Calculated properties

Within transition-state theory on HSE06-D3(BJ)//r²SCAN+rVV10, the reaction Mo(CO)6 → Mo(CO)5* + CO at a full inhibitor layer of butylphosphonic acid (bound by BuPO3H2 + OH* → PC4H10O3* + H2O; 3.4 per nm²), less one molecule per cell, on a-SiO2 (4.1 OH/nm²) (1.45 nm² cell, gas at 10 Pa) (remark: not checked against measurements; from a constrained structure, not a true saddle; one patch of a glass that a learned potential made; the slab has a lower form; with estimated vibrations) is found to have a log10[k(250 °C)/s⁻¹] for the adsorbed precursor state reacting of -10.8. The reaction Mo(CO)6 → Mo(CO)5* + CO at a full inhibitor layer of ethanethiol (bound by EtSH + OH* → C2H5S* + H2O; 4.5 per nm²), less one molecule per cell, on a-Al2O3 (7.2 OH/nm²) (1.11 nm² cell, gas at 10 Pa) was studied in transition-state theory on rev-vdW-DF2//r²SCAN+rVV10 (remark: not checked against measurements; one patch of a glass that a learned potential made; the slab has a lower form; with estimated vibrations), where its log10[k(250 °C)/s⁻¹] for the adsorbed precursor state reacting equals 0.0. Within transition-state theory on rev-vdW-DF2//r²SCAN+rVV10, the reaction Ru(tmm)(CO)3 → Ru(tmm)(CO)2* + CO (Ru(tmm)(CO)3 = tricarbonyl(trimethylenemethane)ruthenium) at a full inhibitor layer of acetic acid (bound by AcOH + NH2* → C2H3O2* + NH3; 4.3 per nm²) on a-Si3N4 surface bearing 4.3 NH2 groups and 4.3 NH groups per nm² (1.16 nm² cell, gas at 10 Pa) (remark: not checked against measurements; a spectator ligand has slipped on or left its metal; from a constrained structure, not a true saddle; its edge-sharing tetrahedra may be unusually reactive; one patch of a glass that a learned potential made; the constraint may raise the top; the slab has a lower form; the true top may be higher; with estimated vibrations) is found to have a log10[k(250 °C)/s⁻¹] for the adsorbed precursor state reacting of -10.4. The reaction O-H* + MoO2Cl2 → O-MoOCl2(OH)* at a full inhibitor layer of ethanol (bound by EtOH + OH* → C2H5O* + H2O; 4.7 per nm²), less one molecule per cell, on a-Ta2O5 (4.7 OH/nm²) (1.27 nm² cell, gas at 10 Pa) was studied in transition-state theory on optB88-vdW//r²SCAN+rVV10 (remark: not checked against measurements; one patch of a glass that a learned potential made; the slab has a lower form; with estimated vibrations), where its log10[k(400 °C)/s⁻¹] for the adsorbed precursor state reacting equals 8.5. Within transition-state theory on rev-vdW-DF2//r²SCAN+rVV10, the reaction O-[C5H13O2Si]* + MoCl5 → O-MoCl4* + [C5H13O2Si]Cl at a full inhibitor layer of trimethoxy(propyl)silane (bound by Si(nPr)(OMe)3 + H* → SiC5H13O2* + CH4O; 2.0 per nm²) on amorphous TiO2 with 4.1 OH per nm² (1.46 nm² cell, gas at 10 Pa) (remark: not checked against measurements; an unconfirmed saddle; one patch of a glass that a learned potential made; with estimated vibrations) is found to have a log10[k(400 °C)/s⁻¹] for the adsorbed precursor state reacting of -0.1. The reaction SiH4 → SiH3* + H* on amorphous HfO2 with 6.7 OH per nm² (1.19 nm² cell, gas at 10 Pa) was studied in transition-state theory on rev-vdW-DF2//r²SCAN+rVV10 (remark: this method missed its lab check on sticking probabilities; a higher saddle may lie on the way; one patch of a glass that a learned potential made; other bonds change too; the saddle covers only part of the step; with estimated vibrations), where its log10[k(250 °C)/s⁻¹] for the adsorbed precursor state reacting equals 4.1. The reaction Mo(CO)6 → Mo(CO)6* (between the inhibitors) at a full inhibitor layer of isopropanol (bound by iPrOH → C3H7O* + ½ H2; 4.0 per nm²), less one molecule per cell, on clean W(110) surface (1.48 nm² cell, gas at 10 Pa) was studied in transition-state theory on rev-vdW-DF2//r²SCAN+rVV10 (remark: not checked against measurements; from a constrained structure, not a true saddle; the inhibitors move aside, over an unknown barrier; the top may be a constrained point on the way into the layer; with estimated vibrations), where its log10[k(250 °C)/s⁻¹] for the adsorbed precursor state reacting equals 4.6. Within transition-state theory on optB88-vdW//r²SCAN+rVV10, the reaction Hf(OtBu)4 → Hf(OtBu)3* + OtBu* (Hf(OtBu)4 = tetrakis(tert-butoxo)hafnium) at a full inhibitor layer of ethanol (bound by EtOH → C2H5O* + ½ H2; 4.7 per nm²), less one molecule per cell, on clean Cu(111) surface (1.48 nm² cell, gas at 10 Pa) (remark: not checked against measurements; includes a rearrangement of the surface; the inhibitors move aside, over an unknown barrier; with estimated vibrations) is found to have a log10[k(250 °C)/s⁻¹] for the adsorbed precursor state reacting of -0.1.